Computed values

| formula | space group | case | theory | remark | result | experimental value |
|---|---|---|---|---|---|---|
| Sr-Au compound SrAu3 | #166 | (11-20) surface plane, 7.0 Å film | PET-OMat-S (machine-learned potential) | - | surface energy per unit area 0.67 J m⁻² | - |
| Sn4Si4CGe7 | P1 | Sb substituting for Si (site 4 of 4), 1 in 8 | r2SCAN | - | energy of substitution 0.73 eV | - |
| (11-20)-oriented CsAgTeCl6 surface | #149 | 6.9 Å film | SevenNet-l3i5 (machine-learned potential) | - | surface energy per unit area 0.06 J m⁻² | - |
| MgLa2Ni4Ge3 (magnesium lanthanum nickel germanide) | #115 | neutral vacant La site, 30-atom cell | r2SCAN+rVV10 | - | density of electronic states g(E) within roughly 0.4 eV on either side of the Fermi level 0.671 states/eV per atom | - |
| ordered AgInSe1.5Te0.5 | #5 | Ga-for-In substitution, 1 in 8 | PET-OMat-S (machine-learned potential) | - | energy of substitution -0.02 eV | - |
| Nb-Au compound Nb3Au2 | - | slab cut parallel to the (110) plane, about 10 Å thick, with V for the outermost Nb | HSE06 | - | E_vac − EF 4.46 eV | - |
| Mo-Pt-Ag compound Mo6PtAg | #200 | neutral vacant Pt site, 32-atom cell, from the pure elements | WC | doubtful: it includes the strain energy of another functional's geometry | formation energy E_f 4.04 eV | - |
| AlNbO4 (aluminum niobium oxide) | #15 | (110) surface plane, 8.6 Å film | HSE06 | - | mean nearest-neighbour (NN) spacing 1.864 Å; slab thickness between the outermost nuclei 8.043 Å; closest atom–atom distance 1.823 Å | - |
| TaSi (tantalum silicide) | #62 | - | HSE12s+SOC | - | density of electronic states g(E) within roughly 0.4 eV on either side of the Fermi level 0.412 states/eV per atom | - |
| (100)-oriented SrSeO3 surface | #62 | 6.2 Å film | LDA | - | ionization energy 5.96 eV | - |
| (11-20)-oriented ordered In0.75Ga0.25P0.25Sb0.75 surface | #160 | 6.6 Å film | HISS | - | calculated smallest direct gap 1.203 eV | - |
| Nb-Ir compound NbIr7 | #225 | neutral interstitial C, 32-atom cell, Ir-rich | r2SCAN | doubtful | formation energy E_f 2.07 eV | - |
| HfWTi2O8 (hafnium tungsten titanium oxide) | #65 | (010) surface plane, 10.0 Å film | HSE06 | - | calculated bandgap 0.00 eV | - |
| Mo4Co3 | Cmmm | neutral Mo-on-Co antisite, 28-atom cell, Co-rich | r2SCAN | - | formation energy E_f 0.28 eV | - |
| delafossite YCuO2 | R-3m | Ta substituting for Y, 1 in 7 | r2SCAN | doubtful: the moment doesn't fit the electron count, so bands are partly filled on this k-mesh | calculated widest gap in the density of states around EF 2.051 eV; calculated occupied-unoccupied gap 0.000 eV | undoped YCuO2 (phase not stated): optical gap = 3.5 eV |
| W-Ru-Cu-Al compound WRuCu2Al6 | #38 | (010) surface plane, 8.5 Å film | r2SCAN+SOC | - | density of electronic states g(E) within roughly 0.2 eV on either side of the Fermi level 0.403 states/eV per atom | - |